[r2SCAN-L] Li3BiO4 [I-42m, no. 121]: enthalpy of formation = -1.6 eV atom⁻¹
[PBEsol] Co4CuSe8 [F-43m, no. 216]: enthalpy of formation = -0.3 eV atom⁻¹
[PET-OMat-S (machine-learned potential)] NiAuPd3Ga [P-6m2, no. 187]: enthalpy of formation = -0.2 eV atom⁻¹
[MACE-MPA-0 (machine-learned potential)] Ca4Zr4O11 [Amm2]: enthalpy of formation = -3.2 eV atom⁻¹
[MS1] HfTi2GeO8 [Cmmm, no. 65]: enthalpy of formation = -2.9 eV atom⁻¹
[TM] La3Pd4Si4 [Immm, no. 71] (remark: doubtful: it includes the strain energy of another functional's geometry): enthalpy of formation = -1.0 eV atom⁻¹
[PBEsol] Sc5Bi4Se [I4/m, no. 87]: enthalpy of formation = -0.9 eV atom⁻¹
[LDA] InGeTe3 [R-3, no. 148] (remark: doubtful: it includes the strain energy of another functional's geometry): enthalpy of formation = -0.2 eV atom⁻¹
[HSE06] Mg3Ga3Si2SbO14 [P321, no. 150]: enthalpy of formation = -2.4 eV atom⁻¹
[PBEsol] Y3Ir3Sn [Cmcm]: enthalpy of formation = -0.8 eV atom⁻¹
[r2SCAN] BaLaFeTaO6 [I-4]: enthalpy of formation = -3.0 eV atom⁻¹
[SCAN] Na3ClBr2 [P-3m1, no. 164]: enthalpy of formation = -2.0 eV atom⁻¹
[HSE06] TaIn2O4 [Imma] (remark: doubtful: it includes the strain energy of another functional's geometry): enthalpy of formation = -1.8 eV atom⁻¹
[PBEsol] Sr2SnAs2 [Immm]: enthalpy of formation = -0.9 eV atom⁻¹
[optB88-vdW] C14H12F4Br2N2 [P2_1/c, no. 14] (remark: doubtful: it includes the strain energy of another functional's geometry): enthalpy of formation = -0.3 eV atom⁻¹
[PBEsol] PdPtAgZn [I4/mmm, no. 139]: enthalpy of formation = -0.3 eV atom⁻¹